Calculated properties

Within r²SCAN, AlNdSrGeO6 (space group R3, No. 146) is found to have a heat of formation of -3.02 eV atom⁻¹.